Computed values

BEEF-vdW predicts that Mg1 O3 Sn1 [No. 11] (uniaxially strained by -2.4% along [010], zero transverse strain) has a strain energy of 6.130 meV/atom and a stress along the uniaxial loading direction (positive for tension) of -5.765 GPa.

PET-OMat-S (machine-learned potential) gives Ga1 Ti3 Zn2 [No. 123] a C44 of 94.29 GPa and a ν (Hill average) of 0.317.

DFT-r2SCAN predicts that Ba1 Ca1 Zn1 [No. 129] has an E_form of -0.1 eV/atom.

SevenNet-l3i5 (machine-learned potential) gives In6 N3 O1 S2 [No. 12] (remark: doubtful: the cell is unstable against strain in DFT) a polycrystalline shear modulus in the Voigt-Reuss-Hill approximation of 36.54 GPa, a VRH Young's modulus of 96.75 GPa, a ν (Hill average) of 0.324, a polycrystalline longitudinal sound velocity of 4.559 km s⁻¹, a polycrystalline transverse sound velocity of 2.327 km s⁻¹ and a Debye temperature from elastic wave velocities of 304.1 K.

DFT-HSE06 gives K1 La1 O6 Sn2 [No. 44] an atomic volume of 13 Å^3/atom.

PET-OMat-S (machine-learned potential) predicts that Bi1 K4 Na2 P1 [No. 187] has a lowest optical phonon frequency at Γ (imaginary shown as negative) of 45.80 1/cm.

vdW-DF-C09 predicts that Au1 Sb1 Sn1 [No. 129] has a DOS near EF (about ±0.2 eV) of 0.405 states/eV per atom.

HISS predicts that B3 Bi1 P2 [No. 156] (in the unit cell of B3P2Sb) has a theoretical band gap Eg of 0.0 eV.

HSE12s predicts that MgYScPt2 [F222] has a DOS near EF (about ±0.4 eV) of 0.552 states/eV per atom.

PET-OMat-S (machine-learned potential) predicts that CeCuGe [P63/mmc] (+1.6% biaxial strain in the (0001) plane, other dimensions held) (remark: without LO-TO splitting) has a highest optical phonon frequency at Γ of 207 1/cm.

DFT-r2SCAN gives Si1 Sn3 [No. 51] (remark: without LO-TO splitting) a highest optical phonon frequency at Γ of 325 1/cm.

r²SCAN+rVV10 predicts that Ag1 In1 Mn1 Te3 [No. 1] (remark: doubtful: it includes the strain energy of another functional's geometry) has an E_form of -0.4 eV/atom.

r²SCAN+D3(BJ) gives SrZn2 [Imma] (on the lattice of SrAl2) a DOS near EF (about ±0.4 eV) of 0.612 states/eV per atom.

PBEsol+U gives Ba1 La1 O5 V2 [No. 123] a magnetization M of 0.5 μB/atom.

SCAN gives Ta2Ti2MoP5 [P-6m2] a DOS near EF (about ±0.2 eV) of 0.424 states/eV per atom, a spin polarization ratio near the Fermi energy of -42.20 % and a max. atomic spin moment ms of 0.409 Bohr magnetons.

DFT-PBEsol gives Al1 Hf2 Na1 O6 [No. 146] a static relative permittivity of 17.

DFT-PBEsol gives H1 I1 O1 Sr1 [No. 186] ((0001) in-plane biaxial strain of -3%, no out-of-plane cell relaxation) a theoretical band gap Eg of 3.5 eV.

PET-OMat-S (machine-learned potential) predicts that TiMoGeSi3 [C2] has an atomic volume of 14 Å^3/atom.

r²SCAN+D3(BJ) gives Fe2 Se5 Ta2 Te1 [No. 6] (remark: not the ground state) an average distance between Te and its 3 nearest neighbours of 2.710 Å and an average distance between Se and its 3 nearest neighbours of 2.541 Å.

DFT-PBEsol predicts that Bi2 O3 [No. 167] (remark: without LO-TO splitting) has a highest optical phonon frequency at Γ of 510 1/cm.

DFT-HSE06 gives La2RuLi3 [R-3m] (remark: doubtful: it includes the strain energy of another functional's geometry) an E_form of 0.0 eV/atom.

LDA (VWN) gives Au1 O2 Y2 [No. 139] a DOS near EF (about ±0.2 eV) of 0.198 states/eV per atom.

SOGGA11 predicts that Mg1 Pd2 Pt1 [No. 123] has a DOS near EF (about ±0.2 eV) of 0.959 states/eV per atom, a polycrystalline shear modulus in the Voigt-Reuss-Hill approximation of 53.34 GPa, a VRH Young's modulus of 142.4 GPa, a C11 of 188.3 GPa, a C12 of 114.3 GPa and a C13 of 124.4 GPa.

HISS predicts that N4 Sc1 Ti3 [No. 221] (in the unit cell of ScHf3N4) has a DOS near EF (about ±0.2 eV) of 0.339 states/eV per atom.